First-principles data

α-cristobalite SiO2(101) with 4.9 single silanols per nm², band of the O-H stretch of OH bonded to Hf (the higher in wavenumber of 2 such; one mode per cell) at the reacting site after the step Hf-O-H* + SiCl4 → Hf-O-SiCl3* + HCl (earlier: HfCl4 binds at O-H and loses Cl as HCl, then H2O replaces the grafted group's Cl with OH, releasing HCl (three times)), 1.6 nm² cell | PBEsol (remark: the product may have lower forms) | average length of the stretching bonds 0.969 angstrom
β-Si₃N₄(0001) covered with NH₂ (6.0 nm⁻²) and NH (6.0 nm⁻²), band of the N-H stretch of hydrogen-bonded NH2 bonded to two Si (the lower in wavenumber of 2 such; one mode per cell) at the reacting site before the step N-MoF5* + N2H4 → N-MoF4(NHNH2)* + HF (earlier: MoF6 binds at N-H and loses F as HF; one surface proton had also moved), 1.5 nm² cell | PBEsol | average length of the stretching bonds 1.078 angstrom
hydroxylated m-HfO₂(1̄11) with 2.3 terminal and 2.3 bridging OH groups per nm², band of the symmetric C-H stretch of CH3 bonded to Si (3 modes per cell) at the reacting site after the step O-H* + SiMe3Cl → O-SiMe3* + HCl, 1.3 nm² cell | r2SCAN+rVV10 (remark: the product may have lower forms) | average length of the stretching bonds 1.096 angstrom | longitudinal Cartesian force constant between the bonded atoms 29.6 eV/Å²
OH/H-terminated Ge(100)-(2×1) (one of each per dimer, all OH on the same side of the dimer row), band of the Ge-O stretch of OH bonded to Ge (one mode per cell) at the reacting site after the step O-H* + Hf(NMe2)4 → O-Hf(NMe2)3* + HNMe2, 1.3 nm² cell | rev-vdW-DF2 (remark: the product may have lower forms) | average length of the stretching bonds 1.803 angstrom
Si(001)-(2×1) slab with the remaining surface sites passivated by hydrogen, band of the Si-Si stretch of SiH2 bonded to Cl and Si (mixed with the motion of the slab's own bonds; one mode per cell) at the reacting site after the step SiH2Cl2(g) → SiH2Cl* + Cl* (at the two atoms of one dimer (bare Si and bare Si)), 2.4 nm² cell | r2SCAN+rVV10 (remark: the product may have lower forms) | average length of the stretching bonds 2.332 angstrom | longitudinal Cartesian force constant between the bonded atoms 9.3 eV/Å² | contribution of the assigned motion to the band 51 %
bare Ru(0001), band of the antisymmetric Ru-O stretch of O bonded to three Ru (2 modes per cell) at the reacting site after the step MoO2Cl2 → MoOCl2* + O*, 1.0 nm² cell | rev-vdW-DF2 (remark: the product may have lower forms) | average length of the stretching bonds 1.995 angstrom
hydroxylated α-Al2O3(0001), with 15.3 bridging OH per nm², band of the O-H stretch of weakly hydrogen-bonded OH bonded to two Al (the lower in wavenumber of 2 such; one mode per cell) at the reacting site after the step O-H* + SiMe2(NMe2)2 → O-SiMe2(NMe2)* + HNMe2, 1.4 nm² cell | PBEsol (remark: the product may have lower forms) | average length of the stretching bonds 0.969 angstrom